Calculated properties

Calculations on low-density a-InGaZnO₄ (5.24 g/cm³) with interstitial H (mean over samples) with HSE06 + transition-state theory with r²SCAN prefactors (remark: a learned potential made the glass; the activation energy is too high, to judge by measurements) yield a log₁₀ D_eff (cm² s⁻¹) at 100 °C, accounting for trapping in charge state -1, with the Fermi level at the conduction-band minimum of -18.3, a log₁₀ D_eff (cm² s⁻¹) at 200 °C, accounting for trapping in charge state -1, with the Fermi level at the conduction-band minimum of -14.9, a log₁₀ D_eff (cm² s⁻¹) at 300 °C, accounting for trapping in charge state -1, with the Fermi level at the conduction-band minimum of -12.7 and a log₁₀ D_eff (cm² s⁻¹) at 400 °C, accounting for trapping in charge state -1, with the Fermi level at the conduction-band minimum of -11.1.